Task: estimate the r²SCAN+rVV10 result for the (001) surface of HgCd2Te3 (space group Imm2).
Answer: γ_surf 0.37 J m⁻²